Crystal	Symmetry	System	Functional	Remark	Result
Fe2Co4NiPd3	P1	-	EAM (force field)	-	GH 49.72 GPa; aggregate Young's modulus Y (VRH) 135.8 GPa; highest Gamma-point phonon wavenumber of the calculated cell 270.1 cm-1; E_mix (ref. FeCo2Ni2 and FeCo2Pd2, both C2/m) 11.68 meV/atom; Poisson's ratio from the Hill-averaged bulk and shear moduli 0.365; longitudinal acoustic velocity (polycrystalline average) 4.924 km/s
PtZn3	I4/mmm	point defect Ag(Pt), 1 in every 9 substituted	DFT (r2SCAN)	-	lattice parameter along the a axis 3.751 Å; c-axis length 7.966 Å; mean dopant–neighbour distance over the 12 closest atoms 2.748 Å; relative change in mean atomic volume 0.618 %
BaCuMnSe3	Cmcm	(110) surface, 11.4 Å film	r²SCAN+rVV10	-	E_vac − EF 4.32 eV
SrNiTeO6	P312	-	LDA+U+SOC	-	calculated band gap 1.65 eV
ScFeSi	-	(100) slab, thickness: approx. 10 Å, indexing: ordered cell, substitution: Mn for outermost Fe	DFT (PBEsol)	-	DOS within ~0.2 eV of EF 0.793 states/eV per atom; spin polarization P close to the Fermi level -18.97 %; maximum site-projected spin moment 2.829 μ_B
BaAu3Si	R3m	(11-20) surface, 16.9 Å film	HSE03	-	calculated band gap 0.00 eV
Li2HOCl	P4mm	sheet, 1 layer	r²SCAN+rVV10	doubtful	IP 8.93 eV
TiV3N4	Pm-3m	-	DFT-LDA	doubtful: the cell and its end members may not have kept one structure	E_mix (ref. TiN and VN, both Fm-3m) 4.668 meV/atom